Compound, Space group, System, Method, Remark, Isotropic ²⁷Al hyperfine coupling a [MHz], Axial ²⁷Al hyperfine coupling b (A∥ = a + 2b) [MHz]
α-Al2O3, R-3c, "Ge on Al's site, charge -2, spin 1/2, about C3 symmetry, nucleus: Al with 6 O at 1.84 to 2.00 Å, 4.52 Å from the atom with the most spin, mean of 3 alike", r2SCAN on HSE06 geometries, this charge is never the stable one; the isotropic part lacks core polarization, 6.74, 0.59
2H-AlN, -, "aluminum-site vacancy (V_Al), charge -2, spin 1/2, about Cs symmetry, nucleus: Al with 4 N at 1.86 to 1.90 Å, 1.88 Å from the atom with the most spin", PBEsol on HSE06 geometries, the isotropic part lacks core polarization, -18.7, 0.85
tetragonal SrTiO3, I4/mcm, "titanium-site aluminum (Al_Ti), charge 0, spin 1/2, about C1 symmetry, nucleus: Al with 6 O at 1.88 to 1.95 Å, part of the defect, 1.92 Å from the atom with the most spin", r2SCAN on HSE06 geometries, this charge is never the stable one; some of the distortion may be the host's own; the isotropic part lacks core polarization, -16.5, 0.54